Q: What does optB88-vdW//r2SCAN+rVV10 give for the reaction Hf(MeCp)2Me(OMe) → Hf(MeCp)2(OMe)* + Me* (Hf(MeCp)2Me(OMe) = methoxo(methyl)bis(methylcyclopentadienyl)hafnium) at a full inhibitor layer of 3-hexyne (bound by hexyne → C6H9* + ½ H2; 3.2 per nm²) on clean Ru(0001) surface (1.57 nm² cell) (remark: not checked against measurements; an unconfirmed saddle)?
A: The ΔETS (vs. separated reactants) is 1.59 eV, the transition-state energy relative to the adsorbed state is 2.53 eV and the ΔETS = ETS(with inhibitor) − ETS(without inhibitor), best site on each surface is 2.90 eV.

Task: estimate the optB88-vdW//rev-vdW-DF2 result for the CCHCHCO* fragmentation step giving CHCHC* + CO* on an Ni(111) slab (remark: the same calculation in rev-vdW-DF2 missed its lab check).
Answer: activation energy from the adsorbed reactant 0.63 eV

Q: What does binary-encounter-Bethe (BEB) theory on Hartree-Fock orbitals with an ωB97M-V threshold give for gaseous BiPh3 (name: triphenylbismuth) (remark: not checked against measurements)?
A: The maximum total electron-impact ionization cross section is 42.4 Å² and the energy of the electron-impact ionisation cross-section maximum is 70 eV.

Task: estimate the PBE0-D3(BJ)//ωB97X-D3(BJ) result for the gas-phase electron–MoH2F collision process yielding the MoHF⁺ fragment ion, a neutral H atom and 2 free electrons (remark: not checked against measurements).
Answer: thermodynamic energy threshold E_thr at 0 K 11.05 eV

Q: What does ωB97M-V//ωB97X-D3(BJ) give for the gas-phase dissociative electron attachment e⁻ + InMe(SH) → In(SH)⁻ + CH3 (remark: not checked against measurements)?
A: The thermodynamic energy threshold E_thr at 0 K is 0.41 eV.

Task: estimate the HSE06 on r2SCAN+rVV10 geometries result for a substrate-free ZrO2 film with a thickness of 6 cation layers, cut parallel to the (010) plane of the polar Pca21 crystal (polar axis c, with 4 H2O taken up on each face per 27 Å² cell) (remark: not checked against measurements; some molecules are loosely bound and turn easily; sensitive to the arrangement of H; the k-mesh can miss a band edge).
Answer: EEA from the bulk CB edge on the high-vacuum-level side of the film 3.07 eV and EA (bulk band edge, lower-vacuum-level surface) 1.53 eV

Q: What does TASK give for V_O plus 2 N replacing 2 neighboring O, near the a-Al2O3/a-InGaZnO4 heterointerface (0.2 Å into the amorphous InGaZnO4 from interface 1) (remark: one site in one model; one charge is only metastable; the same calculation in HSE06 missed its lab check)?
A: The (0/-1) charge transition level above the VBM of amorphous InGaZnO4 is 3.13 eV and the (0/-2) charge transition level above the VBM of amorphous InGaZnO4 is 2.70 eV.

Task: estimate the LDA result for rutile-structured TiO2 with Sc-for-Ti and Cl-for-O substitutions (1 and 1, respectively, per 8-f.u. supercell) (lowest arrangement found, stress-free, space group Cm, the ideal rutile cell's axes a ≤ b, single domain at 0 K and fixed strain) (remark: the same calculation in r2SCAN+rVV10 missed its lab check; the cell is polar, so this may be a frozen ferroelectric's response; undoped rutile TiO2 comes out much too soft).
Answer: average static permittivity ⟨εs⟩ 81.1, static relative permittivity along the a axis 100, εb(0) 82.4 and c-axis static κ 60.5

Q: What does DD-r2SCAN give for the Mn_La defect in hexagonal lanthanum oxide (net spin 3 μB at charge +1 and 4 μB at charge 0, in a metastable form at charge 0) (remark: one charge is never the lowest (negative U))?
A: The total mass-weighted distortion ΔQ (+1/0) is 2.92 amu^½ Å and the maximum displacement of any atom between the q = +1 and q = 0 geometries is 0.26 Å.

Q: What does transition-state theory on optB88-vdW//r2SCAN+rVV10 give for HfCl4 adsorbed on a full inhibitor layer of acetic acid (bound by AcOH + NH2* → C2H3O2* + NH3; 4.3 per nm²) on NH2/NH-terminated amorphous Si3N4 (4.3 NH2/nm², 4.3 NH/nm²) (1.16 nm² cell) (remark: not checked against measurements; one patch of a glass that a learned potential made; the slab has a lower form; with estimated vibrations)?
A: The Arrhenius desorption activation energy of the intact molecule at 250 °C is 1.78 eV, the log10 k_des (k_des in s⁻¹) for desorption of the intact molecule at 150 °C is -3.2, the log10 k_des (k_des in s⁻¹) for desorption of the intact molecule at 250 °C is 0.9 and the log10 k_des (k_des in s⁻¹) for desorption of the intact molecule at 350 °C is 3.6.

Task: estimate the PBE0-D3(BJ)//ωB97X-D3(BJ) result for the gas-phase dissociative ionization e⁻ + pyrimidine → C4H3N2 (SMILES [c]1cncnc1) + H⁺ + 2 e⁻.
Answer: thermodynamic energy threshold E_thr at 0 K 18.37 eV

Q: What does DD-RSH-CAM give for the Ta_i defect in alpha-alumina (remark: a lower state may be missing; the guest may have taken a host atom's site; this method missed its lab check on levels)?
A: The zero-phonon line for hole capture in charge state +3 is 5.74 eV, the Franck–Condon shift for hole capture at charge +3 is 2.33 eV, the emission peak energy for radiative hole capture in charge state +3 is 3.42 eV and the spectral width of the emission at room temperature (h⁺ capture, initial q = +3) is 0.97 eV.

Task: estimate the PBE0-D3(BJ)//ωB97X-D3(BJ) result for the gas-phase ion-pair formation e⁻ + GeMe3(OAc) → GeMe3⁺ + OAc⁻ + e⁻ (remark: not checked against measurements).
Answer: thermodynamic energy threshold E_thr at 0 K 7.46 eV

Q: What does DD-r2SCAN + one-dimensional multiphonon theory with HSE06 coupling give for the H_i defect in hafnon (hafnium silicate) (net spin 0 μB at charge +1 and 1 μB at charge 0) (remark: one charge is never the lowest (negative U); the carrier changes its orbital on the way; one vibration describes it poorly; from an extrapolated curve; other routes probably dominate; such values missed their lab check badly, and real capture can be far faster)?
A: The electron trapping cross-section at room temperature, direct multiphonon mechanism, trap charge +1 before capture is 4.7e-19 cm².

Task: estimate the r2SCAN+rVV10//rev-vdW-DF2 result for TiCp adsorbed on Al-terminated Al3Ti(110) (remark: the same calculation in rev-vdW-DF2 missed its lab check).
Answer: energy of formation from Ti(s), CH4(g) and H2(g) 4.30 eV

Q: What does B2GP-PLYP-D3(BJ)//ωB97X-D3(BJ) give for the electron-induced fragmentation of a free Mo(N2) molecule into a singly charged molybdenum cation, neutral N2 and 2 outgoing electrons (remark: not checked against measurements)?
A: The thermodynamic energy threshold E_thr at 0 K is 6.99 eV.